Computed values

At the r2SCAN with spin–orbit coupling level, C6H6OS4 (Cc) shows a r2SCAN Eg w/ SOC of 2.89 eV.

At the r2SCAN with spin–orbit coupling level, AuSCl5 (P2_1/c) shows a r2SCAN Eg w/ SOC of 2.01 eV.

At the r2SCAN with spin–orbit coupling level, AgGa2O2(PO4) (C2/c) shows a r2SCAN Eg w/ SOC of 2.56 eV.

At the r2SCAN with spin–orbit coupling level, C15H12ClN3O (P-1) shows a r2SCAN Eg w/ SOC of 3.06 eV.

At the r2SCAN with spin–orbit coupling level, Na2Al2O(BO3)2 (Cc) shows a r2SCAN Eg w/ SOC of 5.23 eV.

At the r2SCAN with spin–orbit coupling level, Cs2Pt (P63/mmc) shows a r2SCAN Eg w/ SOC of 1.58 eV.

According to r2SCAN with spin–orbit coupling, LiLuW2O8 (P2/c) has a r2SCAN Eg w/ SOC of 3.97 eV.

At the r2SCAN with spin–orbit coupling level, Cs2Hg(CO3)2 (C2/m) shows a r2SCAN Eg w/ SOC of 1.39 eV.

According to r2SCAN with spin–orbit coupling, YWO4Br (C2/m) has a r2SCAN Eg w/ SOC of 2.56 eV.

At the r2SCAN with spin–orbit coupling level, Cu3P8S6Cl3 (Pnma) shows a r2SCAN Eg w/ SOC of 1.98 eV.

According to r2SCAN with spin–orbit coupling, antiperovskite Mg3PN has a r2SCAN Eg w/ SOC of 2.18 eV.

At the r2SCAN with spin–orbit coupling level, Ti3O3N2 (Cmc2_1) shows a r2SCAN Eg w/ SOC of 2.16 eV.